DFT results

CdMg3O4 in P-4m2 | DFT-PBEsol | average electron effective mass 0.30 mₑ
KLiNb2O6 in C2, #5, +2.4% equibiaxial strain in (001) | rSCAN (remark: doubtful) | average electron effective mass 2.71 mₑ
CsPbBr2I in Amm2, #38, uniaxially strained by +1.5% along [100] | DFT-PBEsol | average electron effective mass 0.21 mₑ
KLaSiS4 in P21/m | DFT (r2SCAN) | average electron effective mass 1.69 mₑ
AlB2N3 in Imm2, #44, [010]–[001] shear strain: +1.5% | DFT-PBE | average electron effective mass 0.41 mₑ
Sc2Ge2S5 in P-3m1, #164 | DFT (LDA) | average electron effective mass 0.35 mₑ
K5AgTe3 in P-62m, #189 | DFT (LDA) | average electron effective mass 0.22 mₑ
Ca2AlTaO6 in P4/mmm, #123 | rev-vdW-DF2 (remark: doubtful) | average electron effective mass 0.41 mₑ
Zr3Si3N8 in P-6, #174 | BLYP | average electron effective mass 0.49 mₑ
Cs4WTeO6 in P3, #143, [1-100]–[11-20] shear strain: +2.25% | DFT-PBE (remark: doubtful) | average electron effective mass 3.33 mₑ
ordered InSe0.75S0.25 in R3m, #160, -2.4% equibiaxial strain in (0001) | r2SCAN+D3(BJ) | average electron effective mass 0.13 mₑ
Pb3Zr2SnO9 in Pm | DFT-PBEsol (remark: doubtful: it relaxed to a cell whose proportions differ from the given one's by over 8%) | average electron effective mass 0.38 mₑ